First-principles data

free-standing (0001) film of 4 cation layers cut from hexagonal (P-3m1) La2O3, 2×2, NH groups on 3 O sites per face per 53 Å² cell, cell for indices 3.9 × 3.9 × 6.1 Å
functional: one-shot HSE06 on r2SCAN+rVV10 orbitals and geometries
remark: not checked against measurements; sensitive to the arrangement of H
ionisation energy minus that of the adsorbate-free film (taken from the bulk valence band edge, mean of both sides): -0.22 eV

α-quartz GeO2 [P3121], F on O's site next to interstitial H, charge 0, C1 symmetry, local vibrational mode: the highest of 3, mainly a stretch of Ge-H
functional: DFT-r2SCAN
anharmonic fundamental wavenumber without mode coupling: 2272 cm^-1
first overtone ν02 (anharmonic): 4473 cm^-1
ν_anh(0→1) with D replacing H: 1632 cm^-1
anharmonicity-corrected H/D isotopic wavenumber ratio: 1.392
relative anharmonic shift from the harmonic wavenumber: -3.1 %